(100)-oriented beta-dizirconium oxide phosphate surface, 2 O termination above Zr$_2$O$_5$P$_2$ | r²SCAN | energy of occupied surface states above the valence band maximum 0.41 eV | half the trace of the surface stress tensor (tensile positive) 2.5 N/m
(110)-oriented monoclinic BaNi(SO$_4$)$_2$ surface (C2/m, no. 12), O termination above S, O and 2 O | r²SCAN+U | energy of occupied surface states above the valence band maximum 0.88 eV | onset of empty surface states below the bulk CB edge 0.52 eV | half the trace of the surface stress tensor (tensile positive) 0.1 N/m